Formula & Space group & Case & Functional & Remark & Result \\
\hline
surface reaction MoCl$_3$_ads → MoCl$_2$_ads + Cl_ads on single-crystal Mo(111) & - & - & r²SCAN+rVV10//rev-vdW-DF2 & this method puts whole depositions too far uphill & ΔE of reaction with adsorbates at infinite separation -0.24 eV \\
gas-phase ion-pair formation e⁻ + ZrCl3(NEt2) → ZrCl3⁻ + NEt2⁺ (rearranged) + e⁻ & - & - & PBE0-D3(BJ)//ωB97X-D3(BJ) & not checked against measurements; a ground state's spin is unsure & thermochemical threshold at 0 K 7.66 eV \\
amorphous SiO$_2$ surface bearing 4.1 OH groups per nm² & - & reaction MoF6 → MoF5* + F* at a full inhibitor layer of acetic acid (bound by AcOH + OH* → C2H3O2* + H2O; 3.4 per nm²), less one molecule per cell,, 1.45 nm² cell, gas at 10 Pa & transition-state theory on optB88-vdW//r²SCAN+rVV10 & not checked against measurements; an unconfirmed saddle; one patch of a glass that a learned potential made; the slab has a lower form; with estimated vibrations & log10 of the forward rate constant from the adsorbed state (s⁻¹) at 400 °C 4.0 \\
a-In-Zn-O (cation ratio In:Zn = 1:1) & - & In atom (bonded to 6 O at 2.11 to 2.35 Å), defect-free, quenched sample 4 & r²SCAN & such values missed their lab check, which had only other elements; a learned potential made the glass & ¹¹⁵In quadrupolar coupling constant C_Q -129 MHz; asymmetry η$_Q$ of the quadrupole coupling tensor 0.23 \\
gaseous GeMe3Et⁺ & - & doublet, cation of: ethyltrimethylgermane & ωB97X-D3(BJ) & - & Hirshfeld charge on Ge 0.53 e; Hirshfeld charge on each CH3 ligand 0.03 e; total Hirshfeld charge of the C₂H₅ ligand 0.36 e; Hirshfeld spin population on the Ge atom 0.18; Hirshfeld spin population of each methyl group bound to the central atom 0.04; Hirshfeld spin population summed over the atoms of the ethyl ligand 0.71 \\
clean (110) surface of tantalum & - & reaction aniline → C6H6N* + H* (by C-H scission), 1.23 nm² cell & r²SCAN+rVV10 & this method missed its lab check on barriers & reaction barrier from the adsorbed state 0.54 eV; E$_{TS}$ relative to the separated reactants -3.37 eV \\
rutile TiO2 with 2 Al for Ti and 1 O vacancy in 16 formula units & - & lowest arrangement found, (100) film at +2% biaxial strain, space group P1, the ideal rutile cell's axes & LDA & not checked against measurements; the rutile cell can't hold a distortion that may lower it & unit-cell edge length a 4.429 Å; b-axis lattice constant 4.627 Å; unit-cell edge length c 2.971 Å; cell volume divided by the number of formula units 30.43 Å^3; largest departure of a unit-cell angle from 90° 1.0 deg \\
elementary step AlH$_2$(N(CH$_3$)$_3$)* → AlH$_2$* + N(CH$_3$)$_3$* over the Al/Ni-terminated NiAl(110) slab & - & - & rev-vdW-DF2 & this method missed its lab check & reaction barrier measured from the adsorbed reactant 0.71 eV \\
4H-SiC & P63mc & O on C's site next to P on Si's site, 4H polytype, charge +2, spin 1/2, on the hexagonal site of C and the quasi-cubic site of Si, about Cs symmetry, nucleus: C with 1 P at 1.78 Å and 3 Si at 1.91 to 1.93 Å, 1.78 Å from the atom with the most spin, mean of 3 alike & HSE06 & - & ¹³C isotropic hyperfine parameter a$_{iso}$ 6.94 MHz; dipolar part of the ¹³C hyperfine interaction, (A∥ − A$_{iso}$)/2 6.64 MHz; atomic spin population (Voronoi partitioning) 0.060 electrons; site-projected net spin of s character (PAW sphere) 0.002 electrons; N$_p$↑ − N$_p$↓ in the atom's PAW sphere 0.026 electrons \\
amorphous In-Ga-Zn-O (In:Ga:Zn = 1:1:2) & - & O atom (bonded to 2 In and 1 Zn at 2.03 to 2.08 Å), defect-free, quenched sample 4 & r²SCAN & such values missed their lab check; a learned potential made the glass & ¹⁷O quadrupolar coupling constant C_Q 5.26 MHz; asymmetry η$_Q$ of the quadrupole coupling tensor 0.41 \\
Ruddlesden-Popper Ba3Ti2O7 & - & (001) film at 0% biaxial strain, space group Fmm2, the ideal Ruddlesden-Popper cell's axes a ≤ b & PBEsol & the same calculation in r2SCAN+rVV10 missed its lab check; functionals disagree on how polar it is; the cell is polar, so this may be a frozen ferroelectric's response; r2SCAN+rVV10 missed a lab check of how strain shifts anatase's soft mode & frequency of the soft mode polarized along a 144 cm⁻¹; ω$_{soft}$ (E ∥ b) 144 cm⁻¹; frequency of the c-polarised soft phonon 136 cm⁻¹; soft-mode fraction of the ionic dielectric constant along a 0.53; soft-mode share of the b-axis lattice permittivity 0.53; fractional soft-mode contribution to ε$_{ion}$ along c 0.10 \\
monoclinic scandium aluminum nitride ScAl$_7$N$_8$ & No. 8 & substitutional Hf on the Sc site (HfSc), an ordered alloy & DD-RSH-CAM & a lower state may be missing; a charge may not be stable; a further charge may be stable; this method missed its lab check & lowest value of q among the stable charge states -1 e \\
gas-phase dissociative electron attachment e⁻ + SiEtF3 → SiF3⁻ + C2H5 & - & - & r²SCAN-D4//ωB97X-D3(BJ) & not checked against measurements & thermochemical threshold at 0 K 1.67 eV \\
wurtzite GaN & P63mc & Si migration by the vacancy mechanism, path: the lowest for long-range travel within one plane, on Ga's site, paired with a vacancy of Ga, charge -2 & HSE06 & not checked against measurements & migration barrier E$_m$ 3.64 eV \\
zinc blende boron nitride & - & interstitial Ta (Ta$_{i}$), in the growth that favours it most, with chemical potentials relative to the elements of -0.92 eV for Ta & r²SCAN with HSE06 band edges & a lower state may be missing; not converged with the cell's size; not checked against measurements & formation energy (charge +1, Fermi level at VBM) 17.43 eV; formation energy (charge 0, Fermi level at VBM) 21.85 eV; formation energy (charge -1, Fermi level at VBM) 26.00 eV; formation energy for E$_F$ in the middle of the band gap 20.32 eV \\
the gas-phase dissociative ionization e⁻ + GaMe2(NCO) → GaMe(NCO)⁺ + CH3 + 2 e⁻ & - & - & CCSD(T)//ωB97X-D3(BJ) & not checked against measurements & thermochemical threshold at 0 K 10.22 eV \\
gaseous B(CH2tBu)Cl2 & - & name: dichloro(neopentyl)borane & ωB97X-D3(BJ) & - & Hirshfeld charge on B 0.17 e; Hirshfeld charge on the neopentyl ligand -0.02 e; net charge on each Cl atom from Hirshfeld population analysis -0.07 e \\
Ir & Fm-3m & I migration by the interstitial mechanism, on the way I takes a site of Ir and pushes that atom out & PBEsol on rescaled r²SCAN geometries & not checked against measurements; the small cell strains the interstitial, raising its energy; the small cell strains the saddle, raising its energy & activation barrier for 3D migration neglecting zero-point vibrational energy 1.74 eV; energy barrier to diffusion in 3D with zero-point vibrational energy from r2SCAN 1.73 eV \\
Si$_{40}$O$_{40}$N$_{18}$C$_{10}$H$_{14}$ model of amorphous SiOCN with 11 at.% hydrogen & - & one NH3 molecule, at one cell's bottleneck, in a ring of 7 Si, 2 N and 5 O atoms, centred 1.31 Å from the nearest atom of the undisturbed glass, closest contact H to O 1.53 Å & transition-state theory on r²SCAN+rVV10 & not checked against measurements; the glass is a bond-switching model; uncertain by an order of magnitude or more; a real film may be far more permeable & log₁₀ gas permeability in mol·m/(m²·s·Pa), that cell, dilute limit, 200 °C -28.3; log₁₀ gas permeability in mol·m/(m²·s·Pa), that cell, dilute limit, 400 °C -24.7 \\
gaseous SeO2F⁺ & - & singlet, rearranged, cation of: fluorodioxoselenium & ωB97X-D3(BJ) & - & ZPE correction 0.236 eV \\
pristine aluminum (111) substrate & - & surface Al atom (bonded to 9 Al, and to Ru of the adsorbate; 0.2 Å above the adsorbate-free surface's top heavy atom; one of 3 alike) beside the adsorbed product of the step Ru(dmbd)(CO)3 → Ru(dmbd)(CO)2* + CO* (dmbd = 2,3-dimethylbutadiene), coverage 0.91 per nm² & r²SCAN on r²SCAN+rVV10 geometries & the product may have lower forms & ground-state q$_{Bader}$(Al) 0.31 e; final-state partial charge on Al from Bader analysis, including the charge of the core hole -1.05 e \\
amorphous HfO$_2$ bearing 6.7 OH groups per square nanometer & - & C atom (bonded to 2 H and 2 C; level with the adsorbate-free surface's top heavy atom) of intact adsorbed BuSH, coverage 0.84 per nm² & r²SCAN on r²SCAN+rVV10 geometries & one small patch, and a learned potential made the glass & ground-state q$_{Bader}$(C) 0.04 e; final-state partial charge on C from Bader analysis, including the charge of the core hole -1.08 e; increase in the adsorbate's Bader electron population with the core hole (an overestimate of the charge transfer) 0.08 \\
gaseous HfF4(OH2)⁻ & - & doublet, in loosely held pieces, anion of: aquatetrafluorohafnium & ωB97X-D3(BJ) & - & minimum Hf-F distance 1.973 Å; d(Hf–O) 3.933 Å \\
InGaZnO$_4$ (amorphous, quench rate = 270 K/ps) & - & Zn atom (bonded to 4 O at 1.99 to 2.11 Å), defect-free, quenched sample 8 & LAK on r²SCAN geometries & such values missed their lab check; a learned potential made the glass & ⁶⁷Zn quadrupolar coupling constant C_Q 34.2 MHz \\